1. YSc2N3 (space group No. 10), O-for-N substitution (O(N)) (site 4 of 4), substitution level 1/12: r2SCAN lattice parameter along the a axis 5.679 Å, unit-cell parameter b 3.289 Å, c 8.045 Å, mean distance between the dopant and its 6 nearest neighbours 2.356 Å, ΔV/V (per-atom volumes) -0.444 %
2. MgZnO2 (space group P3m1), neutral Mg vacancy (site 1 of 3), 36-atom cell: PBEsol mean outward displacement of first-shell atoms from the defect site 0.288 Å, maximum atomic displacement in the host lattice 0.309 Å
3. Rb2BiAsO6 (space group No. 225): r2SCAN electronic density of states near the Fermi level (within about 0.4 eV) 0.400 states/eV per atom
4. CsK3 (space group No. 123), (110) slab, slab thickness = 7.6 Å: LDA (remark: doubtful) electronic density of states near the Fermi level (within about 0.2 eV) 0.818 states/eV per atom